Computed values

At the scalar-relativistic r2SCAN level, the V + Ge system (two neutral atoms in free space) (lowest electronic state found, positive if the Ge end is positive) shows a dipole at 0.25 Å internuclear separation of -0.61 D, a dipole at 0.3 Å internuclear separation of -0.79 D, a dipole at 0.35 Å internuclear separation of -1.82 D, a dipole at 0.4 Å internuclear separation of -2.72 D, a dipole at 0.45 Å internuclear separation of -3.97 D and a dipole at 0.5 Å internuclear separation of -3.09 D.
At the r2SCAN+rVV10//rev-vdW-DF2 level, Al(C₂H₅)F₂(ads) on Al₃Ta(110) with Al termination (remark: the same calculation in rev-vdW-DF2 missed its lab check on binding energies) shows a G_ads (harmonic), 10 Pa, 200 °C of -1.06 eV, a G_ads (harmonic), 10 Pa, 300 °C of -0.78 eV and a G_ads (harmonic), 10 Pa, 400 °C of -0.50 eV.
At the r2SCAN+rVV10 level, atomic N on NH₂/NH-covered β-Si₃N₄(0001) (6.0 and 6.0 per square nanometre, respectively) (coverage 0.67 per nm²) (remark: at best metastable, as a reacted form is lower in r2SCAN+rVV10; a bond of the surface opens) shows a minimum N-Si distance between adsorbate N and surface Si of 1.74 Å, a shortest interfacial N–N bond (adsorbate–surface) of 1.34 Å and a shortest N-H···N hydrogen bond length, from surface H to acceptor N of 2.04 Å.
According to HSE06-D3(BJ)//r2SCAN+rVV10 with a CCSD(T) cluster correction, the reaction H2O(g) → OH* + H* (dissociative adsorption) at the two atoms of the upper terrace's last dimer (bare Si and bare Si) on otherwise H-covered Si(001)-2×1 with rebonded SB steps (4.73 nm² cell) (remark: r2SCAN+rVV10 missed its lab check on barriers) has an activation barrier relative to the adsorbed state of 0.29 eV, a ΔE‡ measured from the infinitely separated reactants of -0.19 eV and a reverse barrier of 2.37 eV.
According to ωB97X-D3(BJ), gaseous AlCl3(OH2)⁺ (doublet, cation of: aquatrichloroaluminium) has a stockholder (Hirshfeld) charge on Al of 0.54 e, a least positive Hirshfeld partial charge among the chlorine atoms of -0.11 e, a highest Hirshfeld charge on any Cl atom of 0.09 e, a Hirshfeld charge on the aqua ligand of 0.40 e, a Hirshfeld ρ_s(Al) of 0.01 and a minimum Hirshfeld spin population on any Cl atom of 0.00.
At the r2SCAN+rVV10//rev-vdW-DF2 level, the elementary step BHCl* + * → BH* + Cl* on Rh(211) (remark: not checked against measurements; the slab's lower magnetic state isn't used) shows a reaction energy for separately adsorbed reactants and products of -0.86 eV.
At the transition-state theory on optB88-vdW//r2SCAN+rVV10 level, the reaction O-[C3H9Si]* + MoO2Cl2 → O-MoOCl2(O[C3H9Si])* at a full inhibitor layer of (dimethylamino)trimethylsilane (bound by SiMe3(NMe2) + H* → SiC3H9* + C2H7N; 2.5 per nm²) on amorphous Si₂N₂O functionalized with NH₂ at 1.7/nm², OH at 3.4/nm² and NH at 3.4/nm² (1.18 nm² cell, gas at 10 Pa) (remark: not checked against measurements; its edge-sharing tetrahedra may be unusually reactive; one patch of a glass that a learned potential made; the product can fall back, so it assumes a further step that takes 1 s; the slab has a lower form; with estimated vibrations) shows a log10 of net reaction events per site per second at 250 °C, disregarding competing reactions of -13.9, a log10 of net reaction events per site per second at 400 °C, disregarding competing reactions of -12.6 and a log10 of net reaction events per site per second at 550 °C, disregarding competing reactions of -12.9.
According to DFT-PBEsol, the In–vacancy pair in hcp ruthenium (No. 194) (in the lowest form on its migration path) (remark: a rival form or path lies close; this method missed its lab check) has a lowest principal elastic dipole moment (positive sign: defect expands the lattice) of 1.3 eV, a middle principal value of the elastic dipole tensor P_ij (positive = expands the crystal) of 1.4 eV and an elastic dipole tensor, max. principal value (> 0 for expansion) of 7.0 eV.
According to DD-PBE0 on HSE06 geometries, an oxygen divacancy in monoclinic zirconia (No. 14) (charge +1, spin 1/2, on the O site with 4 Zr at a mean 2.21 Å and the O site with 3 Zr at a mean 2.09 Å, about C1 symmetry, nucleus: Zr with 7 O at 2.05 to 2.28 Å, 6.3 Å from the atom with the most spin) (remark: hardly checked against measurements for such a metal; much of the isotropic part may be the PAW potential's error; the isotropic part is numerically unsure by about 3 MHz; the orbital term is left out, and may be large; the isotropic part lacks core polarization) has an isotropic component of the ⁹¹Zr hyperfine tensor of -6.69 MHz.
At the LAK on r2SCAN geometries level, an O atom (bonded to 1 Ga and 3 Zn; 2.81 Å from the defect) at an O vacancy (charge +2; the missing O was bonded to 1 In, 1 Ga and 2 Zn; nearest metals Zn at 1.8 Å, In at 2.1 Å, Zn at 2.5 Å, Ga at 2.7 Å and Zn at 3.1 Å) in amorphous indium gallium zinc oxide with an atomic ratio of In:Ga:Zn = 2:1:3 (remark: such values missed their lab check; a learned potential made the glass; includes a lasting rearrangement of the glass) shows a C_Q (e²qQ/h) of ¹⁷O of 2.85 MHz.
According to DFT-HSE06, interstitial O in amorphous In-Ga-O with an In/Ga atomic ratio of 3/1 (at a site where it rests at charge 0 as a peroxide ion, with O bonded to In at 2.12 Å, In at 2.24 Å, and O bonded to In at 2.20 Å, In at 2.28 Å) (remark: a learned potential made the glass; not checked against measurements, and a related check on crystals missed; a single hole may be bound too weakly; one site in one model) has a (0/-) CTL below the CBM of 0.10 eV, a (-/2-) CTL below the CBM of 0.86 eV, a (0/-) CTL above the VBM of 2.15 eV and a (-/2-) CTL above the VBM of 1.39 eV.
At the DFT (LDA) level, wurtzite AlN with 25% La on the cation sublattice, the La atoms filling neighboring basal planes in turn (stress-free, Al36La12N48 cell, lowest unconstrained path found for polarization reversal in 48 formula units) (remark: not checked against measurements; the path passes a structure below both polar states) shows a barrier height for polarization switching of 72.4 meV per formula unit.
At the DFT-r2SCAN level, a Ca vacancy in fluorite calcium fluoride (charge -2) (remark: such values missed their lab check, which had only other elements) shows an initial-state chemical shift of the F 1s binding energy with respect to the defect-free host, averaged over 8 atoms located 2.6 Å from the center of the defect of -1.66 eV and an initial-state chemical shift of the Ca 2p binding energy with respect to the defect-free host, averaged over 8 atoms located 3.8 Å from the center of the defect of -1.06 eV.
According to harmonic transition-state theory on RPBE//rev-vdW-DF2, the reaction TiCl4* + SiCl3* → TiCl3* + SiCl4* on Si-terminated C49-TiSi2(021) (axes a < c < b) (remark: the surface itself rearranges; the path may rise further; only an estimate, as no saddle converged; further bonds break past the saddle) has a log10 of the site-normalized backward rate constant in s⁻¹ at unit coverages, 300 °C of 13.1.
At the DD-r2SCAN level, interstitial C in 3C-silicon carbide (in its lowest form at each charge) (remark: not checked against measurements) shows a lowest principal value of the elastic dipole tensor for q = +2, E_F = E_VBM (positive = expansive) of 14.1 eV, a P_2 (principal elastic dipole components ordered P_1 ≤ P_2 ≤ P_3, positive = expansive), q = +2, E_F = E_VBM of 14.1 eV and a largest principal elastic dipole component, q = +2, Fermi level referenced to and set at the VBM (positive sign for lattice dilation) of 20.9 eV.
At the a mean-field microkinetic model on RPBE//rev-vdW-DF2 (worse than guessing on published processes) level, thermal ALD of TaN on N-terminated ε-TaN(10-11) from TaF5, then (CH3)2NNH2 (doses: 10 Pa for 2 s then 100 Pa for 10 s, with 5 s purges) (remark: this model missed its lab check; the model lacks some of a nitride's states, so a lack of growth may be false; no growth of TaN, with solid C favoured; that may be false, as this functional puts deposition too far uphill) shows a net areal density of N atoms added per cycle at 200 °C of 0.00 atoms/nm², a net areal density of Ta atoms added per cycle at 200 °C of 0.00 atoms/nm², a net areal density of N atoms added per cycle at 400 °C of 0.00 atoms/nm² and a net areal density of Ta atoms added per cycle at 400 °C of 0.00 atoms/nm².
At the optB86b-vdW level, two-layer InSe in parallel orientation (lower layer AbbA, upper layer BccB) (at +4% biaxial strain, sites lettered from the bottom, anions in capitals) (remark: not checked against measurements) shows an electrostatic potential jump from the vacuum below to the vacuum above of 21.6 mV, a rigid-layer shear mode frequency of 14.7 cm⁻¹, a rigid-layer compressional mode frequency of 24.2 cm⁻¹ and a site-averaged interlayer electrostatic potential difference φ_upper − φ_lower of 19.4 mV.
At the BEEF-vdW on rescaled rev-vdW-DF2 geometries level, outward H diffusion at Ir(100) (1.7 H atoms/nm², from its most stable site 2.15 to 4.3 Å deep to that up to 2.15 Å deep) (remark: the real surface reconstructs, unlike this one) shows a zero-point-exclusive overall barrier height of 0.40 eV.
At the RPBE level, IrAl (CsCl prototype), Σ5 (310)[001] symmetric tilt GB, Ru on Al site (one solute atom per 0.85 nm²) (remark: not checked against measurements) shows a ΔW_sep per solute atom (Rice-Wang), solute at the most stable site of either fracture surface, negative for embrittlement of 0.73 eV.
According to HSE06 on r2SCAN+rVV10 geometries, polar orthorhombic (Pca21) ZrO₂ with Ce on 6.25% of the cation sites ((001) film at -3% biaxial strain, one quasi-random Zr30Ce2O64 cell, uniform polarization reversal with the polar and spacer layers swapping roles) (remark: not checked against measurements) has a barrier height for polarization switching of 30.7 meV per formula unit.
According to ωB97X-D3(BJ), gaseous Ir(NH2) (name: amidoiridium) has an Ir-N internuclear distance of 1.852 Å.
According to r2SCAN with HSE06 band edges, a substitutional Cr impurity at the La site in hexagonal lanthanum oxide (in the growth that favours it most, with chemical potentials relative to the elements of -4.63 eV for Cr and -7.05 eV for La) (remark: not checked against measurements) has a defect formation energy ΔH_D,q (q = +3, E_F = E_V) of -3.67 eV, a defect formation energy ΔH_D,q (q = +2, E_F = E_V) of -2.25 eV, a defect formation energy ΔH_D,q (q = +1, E_F = E_V) of -0.59 eV, a defect formation energy ΔH_D,q (q = 0, E_F = E_V) of 2.53 eV, a defect formation energy ΔH_D,q (q = -1, E_F = E_V) of 5.71 eV and a defect formation energy ΔH_D,q (q = -2, E_F = E_V) of 10.40 eV.
According to ωB97M-V//ωB97X-D3(BJ), the loss of Br⁻ from AlBr₃(CO) on gas-phase electron attachment to leave neutral AlBr₂(CO) (remark: not checked against measurements) has a 0 K thermochemical limit for the reaction of 1.04 eV.
At the r2SCAN+rVV10 level, the band of the torsion of OH bonded to Si (mixed with the bend of HfH bonded to five C, N and O; the lower in wavenumber of 2 such; one mode per cell) at the reacting site after the step O-Hf(C5H5)(NMe2)2* → O-HfH(C5H5)(NMe2)* + MeN=CH2 (earlier: HfCp(NMe2)3 binds at O-H and loses NMe2 as HNMe2) on hydroxylated (101) face of α-cristobalite SiO₂ with 4.9 OH nm⁻² present as single silanols (1.6 nm² cell) (remark: such values missed their lab check in r2SCAN+rVV10; the product may have lower forms; less sure, as it couples to atoms that were held) shows a harmonic vibrational wavenumber ν̃ of 447 cm⁻¹ and a harmonic vibrational frequency upon H-to-D isotopic substitution of 324 cm⁻¹.